{"formula": "Ge-Si bond oxidation in an aqueous medium with HO2⁻ as the oxidant (SiGe represented by a Ge(SiH3)F2-SiH3 cluster)", "case": "with 3 extra water molecules treated explicitly, 1 mol L⁻¹ etchant, oxidation via a multistep mechanism", "xc": "PBE0-D3(BJ)/SMD//B3LYP-D4", "remark": "this method missed its lab check; the change with temperature is unreliable; ωB97M-V's barriers for Ge and SiGe are far above those from measured etch rates", "log10 of the Eyring rate per bond in s⁻¹ (80 °C, 1 mol/L of etchant)": 4.1}
{"formula": "the aqueous cleavage of the Si-Si bond of SiHF2-SiH3 (a cluster model of silicon) by OH⁻", "case": "3 further explicit waters, etchant at 1 mol/L, associative path", "xc": "r2SCAN-D4/SMD//B3LYP-D4", "remark": "this method missed its lab check; the change with temperature is unreliable", "log10 of the Eyring rate per bond in s⁻¹ (80 °C, 1 mol/L of etchant)": 6.6}
{"formula": "aqueous Si–N bond cleavage in Si(NH2)3-N(SiH3)2 (Si3N4 cluster model) by H2O with the assistance of H2SO4", "case": "3 extra explicit H2O, [preassociated etchant] = 1 M, associative mechanism", "xc": "r2SCAN-D4/SMD//B3LYP-D4", "remark": "this method missed its lab check; the change with temperature is unreliable; probably overstates the barrier, as another protonated group would leave first; ωB97M-V's Si-N barriers are far below those from measured etch rates", "log10 of the Eyring rate per bond in s⁻¹ (80 °C, 1 mol/L of preassociated etchant)": 0.8, "log10 of the Eyring rate per bond in s⁻¹ (160 °C, 1 mol/L of preassociated etchant)": 3.0}
{"formula": "H3O⁺-assisted hydrolysis of Ga(OH)2(H2O)–AsH2 (a cluster mimicking GaAs) at the Ga–As bond in water", "case": "no further explicit waters, etchant at 1 mol/L, hydrolysis", "xc": "PBE0-D3(BJ)/SMD//B3LYP-D4", "remark": "this method missed its lab check; the change with temperature is unreliable; the metal has fewer neighbors than in many solids, so may react far more easily than its film; the metal may hold too few waters; with so few waters the separated reactants lie too high, so the etchant seems too reactive; ωB97M-V's barriers on metals are below measured ones", "log10 of the Eyring rate per bond in s⁻¹ (80 °C, 1 mol/L of etchant)": 2.6, "log10 of the Eyring rate per bond in s⁻¹ (160 °C, 1 mol/L of etchant)": 4.6}
{"formula": "aqueous cleavage of the Si-O bond of Si(OH)-O at a bridgehead of the cage Si(OSiH2O)3SiH (a cluster model of SiO2) by H3PO4", "case": "1 M etchant, 3 more waters treated explicitly, associative channel", "xc": "LC-ωPBE-D3(BJ)/SMD//B3LYP-D4", "remark": "this method missed its lab check; the change with temperature is unreliable", "log10 of the Eyring rate per bond in s⁻¹ (80 °C, 1 mol/L of etchant)": 1.1, "log10 of the Eyring rate per bond in s⁻¹ (160 °C, 1 mol/L of etchant)": 1.0}
{"formula": "HF2⁻ attack on an In(OH)F(H2O)-OIn(OH)2(H2O) cluster representing In2O3 with In–O bond rupture in aqueous medium", "case": "extra explicit waters: 3, etchant: 1 M, path: new group binds to the metal first", "xc": "ωB97M-V/C-PCM//B3LYP-D4", "remark": "this method missed its lab check; the change with temperature is unreliable; rough, as its top isn't a saddle; the metal has fewer neighbors than in many solids, so may react far more easily than its film; the metal may hold too few waters; ωB97M-V's barriers on metals are below measured ones; forms with a further bridge, which can be much lower, were left out", "log10 of the Eyring rate per bond in s⁻¹ (80 °C, 1 mol/L of etchant)": 3.6}
{"formula": "HF-assisted hydrolysis of the Ge–F bond of [GeF4-F]⁻ in aqueous solution", "case": "1 M etchant, 3 more waters treated explicitly, associative channel", "xc": "PBE0-D3(BJ)/SMD//B3LYP-D4", "remark": "this method missed its lab check; the change with temperature is unreliable", "log10 of the Eyring rate per bond in s⁻¹ (80 °C, 1 mol/L of etchant)": 4.4}
{"formula": "aqueous cleavage of the Sn-O bond of Sn(OH)3-OZn(OH)(H2O)2 (a cluster model of an oxide of In, Ga, Zn or Sn, such as IGZO or ITO) by HF2⁻", "case": "extra explicit waters: 3, etchant: 1 M, path: new group binds to the metal first", "xc": "LC-ωPBE-D3(BJ)/SMD//B3LYP-D4", "remark": "this method missed its lab check; the change with temperature is unreliable; the metal has fewer neighbors than in many solids, so may react far more easily than its film; the metal may hold too few waters; ωB97M-V's barriers on metals are below measured ones; forms with a further bridge, which can be much lower, were left out", "log10 of the Eyring rate per bond in s⁻¹ (80 °C, 1 mol/L of etchant)": 3.1}